Calculated properties

compound & space group & system & method & remark & result \\
\hline
M-phase (P21/c) HfO2 (100) film with 6 layers of metal ions and vacuum on both sides & - & 2 H2O adsorbed on each surface per 27 Å² cell & r2SCAN+rVV10 & the same calculation in HSE06 missed its lab check; sensitive to the arrangement of H; the k-mesh can miss a band edge & IE from the bulk valence band edge (two-face mean) 7.16 eV \\
O vacancy in the near-interface region of SiO2 on strained Si0.75Ge0.25(001) (matched to Si) & - & 0.9 Å into the Si0.75Ge0.25 from interface 1, total charge 0, reaction: Si-Si + HF → Si-F + H-Si & r²SCAN & one path at one site in one model; not checked against measurements & reverse barrier 2.40 eV \\
Ru (0001), bare & - & tetrakis(dimethylamido)hafnium adsorbed on a full inhibitor layer of methanethiol (bound by MeSH → CH3S* + ½ H2; 6.3 per nm²), A = 1.57 nm² per cell & transition-state theory on optB88-vdW//r2SCAN+rVV10 & not checked against measurements; with estimated vibrations & log10 of the molecular desorption rate constant in s⁻¹ at 150 °C 10.2; log10 of the molecular desorption rate constant in s⁻¹ at 250 °C 11.9; log10 of the molecular desorption rate constant in s⁻¹ at 350 °C 13.1 \\
gaseous MoBr2(CO)2⁺ & - & doublet, cation of: dibromodicarbonylmolybdenum & ωB97X-D3(BJ) & - & zero-point energy 0.488 eV; lowest harmonic vibrational frequency 14 cm⁻¹; maximum harmonic vibrational wavenumber 2273 cm⁻¹ \\
Hf1 O4 Zr1 & Cmmm, No. 65 & erbium replacing zirconium & HSE06 & - & nearest-neighbour distance d_NN of Er (neighbour: O), charge +1 2.10 Å; off-center displacement of Er (charge state +1) 0.38 Å; nearest-neighbour distance d_NN of Er (neighbour: O), charge -1 2.22 Å; off-center displacement of Er (charge state -1) 0.01 Å \\
gaseous SiH(NHtBu)⁻ & - & doublet, anion of: (tert-butylamido)hydridosilicon & ωB97X-D3(BJ) & more diffuse functions might bind the anion more; the ion is at best metastable & Si–H distance (center to ligand) 1.547 Å; Si–N interatomic distance 1.821 Å; angle between the Si–H and Si–N bonds 92 ° \\
5-layer stack of WS2 in AbA BcB AbA BcB CaC stacking & - & anion positions in capital letters, lowest atomic plane first & r2SCAN+rVV10 & not checked against measurements & zone-center VBM energy with the top-side vacuum level set to zero -5.390 eV; layer 1 character of the valence-band maximum (bottom layer = 1) 4 %; layer 2 character of the valence-band maximum (bottom layer = 1) 22 %; layer 3 character of the valence-band maximum (bottom layer = 1) 33 %; layer 4 character of the valence-band maximum (bottom layer = 1) 31 %; layer 5 character of the valence-band maximum (bottom layer = 1) 10 % \\
bare (111)-oriented gold surface & - & ordered monolayer of the thiol C4H10S (R-SH → RS* + ½ H2, R = butyl), 5.49 molecules/nm², 2 per cell & BEEF-vdW on rev-vdW-DF2 geometries & not checked against measurements; without the metal adatoms that real thiolates bind; without the herringbone reconstruction & average reaction energy per adsorbate (uncoated surface and gas as reference, negative = favourable) -0.12 eV \\
polar orthorhombic Hf0.5Zr0.5O2 (space group 29) with cation-site Zn at 9.38% and compensating O vacancies on 4.69% of the O sublattice & - & zero stress, one Zr15Hf14Zn3O61 special quasirandom structure (SQS) & r2SCAN+rVV10 & not checked against measurements & calculated band-gap energy (counting any defect levels) 3.84 eV \\
gas-phase ion-pair formation e⁻ + Ta(NtBu)(OH)2 → Ta(OH)2⁻ + NtBu⁺ (rearranged) + e⁻ & - & - & B2GP-PLYP-D3(BJ)//ωB97X-D3(BJ) & not checked against measurements; spin-contaminated & 0 K thermochemical threshold energy 11.63 eV \\
oxygen vacancy with 2 incorporated fluorine atoms near the interface of amorphous HfO2 on amorphous InGaZn4O7 & - & a-HfO2 side of interface 1, d = 0.2 Å & HSE06 & one site in one model; the defect moves or rebonds away from this site; a lower structure may be missing; not checked against measurements & binding energy (positive if bound) relative to 2 separate atoms of interstitial F 4.1 Å into the amorphous HfO2, Fermi level at the VBM of amorphous InGaZn4O7 -6.65 eV; E_b (positive = bound) vs. 2 isolated interstitial F atoms 4.1 Å into a-HfO2, E_F at midgap of a-InGaZn4O7 -1.70 eV; dissociation energy into 2 separate interstitial F atoms 4.1 Å into amorphous HfO2 (positive if bound), Fermi level at the conduction band minimum of amorphous InGaZn4O7 -0.66 eV \\
bare Cu(111) & - & ordered monolayer of the thiol C11H22S (R-SH → RS* + ½ H2, R = undec-10-enyl) & rev-vdW-DF2 & not checked against measurements; without the metal adatoms that real thiolates bind; a small difference, which magnifies errors & incremental reaction energy per added molecule (3.64 → 4.55 nm⁻², negative if exothermic) -1.8 eV; incremental reaction energy per added molecule (4.55 → 5.21 nm⁻², negative if exothermic) -1.9 eV \\
single Sc atom on suspended single-layer GaS with one V_S in the top face & - & - & HSE06+rVV10 on r2SCAN+rVV10 geometries & the same calculation in r2SCAN+rVV10 missed its lab check & E_bind at the most favourable binding site, free-atom reference, positive when bound 4.60 eV; saddle-point energy for passing through, measured from the free-atom limit -1.94 eV; most favourable site energy, adatom on the perfect sheet taken as zero -3.78 eV; ΔE_TS for passing through the sheet (ref. adatom on pristine sheet) -1.13 eV \\
Ge vacancy near the pseudomorphic Si0.5Ge0.5/Si(001) interface & - & distance into Si0.5Ge0.5 from interface 1: 2.1 Å, first coordination shell of 2 Ge and 2 Si & HSE06 & one site in one model; this method missed its lab check & 0/-1 trap level above the Si0.5Ge0.5 valence band edge 0.30 eV; distance below the Si0.5Ge0.5 CBM of the Fermi level at which charge states 0 and -1 have equal formation energy 0.43 eV; (0/-1) charge transition level above the Si VBM 0.81 eV; (0/-1) charge transition level below the CBM of Si 0.31 eV; -1/-2 trap level above the Si0.5Ge0.5 valence band edge 0.45 eV; distance below the Si0.5Ge0.5 CBM of the Fermi level at which charge states -1 and -2 have equal formation energy 0.29 eV \\
zinc-blende GaP & F-43m & vacancy of Ga, charge 0, spin 3/2, about Td symmetry, nucleus: Ga with 4 P at 2.36 to 2.37 Å, 5.98 Å from the atom with the most spin, mean of 12 alike & r2SCAN on HSE06 geometries & - & Voronoi spin population of the atom 0.006 electrons \\
gas-phase dissociative ionization e⁻ + Re(O)Me → ReO + CH3⁺ + 2 e⁻ & - & - & B2GP-PLYP-D3(BJ)//ωB97X-D3(BJ) & not checked against measurements; a ground state's spin is unsure; lacks the spin-orbit correction & 0 K thermochemical threshold energy 12.99 eV \\
interstitial oxygen in an amorphous Al2O3 stack between TiN(001) electrodes & - & interface 1, 1.9 Å from the electrode's surface plane, 8.6×10¹³ /cm² & PBEsol & one site in one model; the defect moves or rebonds away from this site & number of electrons transferred from the defect to the electrode (Bader) -1.17; Bader partial charge of O -1.52 e \\
H loss from adsorbed CH3O to give HCHO* and H* on β-Mo2N(001) with Mo/N termination & - & - & rev-vdW-DF2 & not checked against measurements & reaction energy for separately adsorbed reactants and products -0.41 eV \\
InGaZnO4 & P2/m & F on O's site next to Li on Zn's site, Ga and Zn ordered in rows, charge +2, spin 1, on the O site with 3 In and 1 Zn at a mean 2.12 Å, about C1 symmetry, nucleus: O with 1 Ga at 1.91 Å, 1 Li at 1.96 Å and 1 Zn at 2.03 Å, with the most spin, mean of 2 alike & r2SCAN on HSE06 geometries & in a test radical the isotropic part was over 25% off the all-electron value & a_iso(¹⁷O) -42.8 MHz; anisotropic ¹⁷O hyperfine coupling constant b (A∥ = a + 2b) -52.3 MHz \\
La2Si2O7 glass & - & reaction Si-O + H2O → Si-OH + H-O of one molecule with one Si-O bond, for one 1.61 Å Si–O bond chosen for a low-energy transition state, attacked Si bonded to 4 O, leaving O bonded to 1 Si and 2 La at 115° and 144° to that bond & r2SCAN+rVV10 & barely checked against measurements; a learned potential made the glass; other bonds change too; probably about 0.2 eV too low, to judge by coupled cluster on molecules; the search is unsure in glasses with a metal; the highest of 2 saddles; includes the molecule's move from another atom, where it may react more easily; the attacked bond doesn't fully break & E_a (from the molecule's lowest state next to the bond) 0.49 eV \\
H2 adsorbed on Mo(110) precovered with 2.3 PhEt per nm² & - & 1.75 nm² cell, PhEt: ethylbenzene & rev-vdW-DF2 & it may split as it lands & shortest H–Mo bond length between adsorbate and surface 1.88 Å; intramolecular H–H bond length of the adsorbed species 0.90 Å \\
monoclinic ZrO2 & - & arsenic replacing zirconium, in the q = -1 charge state & r²SCAN & - & d(As–O) for the 5th nearest O atom 2.62 Å; bond-stretching force constant k between As and its 5th closest O atom -1.1 eV/Å²; d(As–O) for the 6th nearest O atom 2.64 Å; bond-stretching force constant k between As and its 6th closest O atom -0.9 eV/Å²; d(As–O) for the 7th nearest O atom 2.72 Å; bond-stretching force constant k between As and its 7th closest O atom -0.8 eV/Å² \\
Zr(NMe2)4 adsorbed on Si(100)-(2×1), with one OH and one H on each dimer, and every OH on the same side of the row & - & not dissociated, surface concentration 0.85E14 cm-2 & r2SCAN+rVV10 & not checked against measurements; at best metastable, as a reacted form is lower in r2SCAN+rVV10 & E_ads (negative for stable adsorption) -1.28 eV \\
clean TiN(100) surface & - & trimethylindium adsorbed, A = 1.16 nm² per cell & r2SCAN+rVV10 & - & change in the cell's dipole moment on adsorption (positive if its positive end points outward) -0.12 e Å; work function change ΔΦ on adsorption 0.17 eV; ZPVE contribution to the adsorption energy 0.04 eV; harmonic adsorption entropy at 250 °C and 1 bar -193 J/(mol K) \\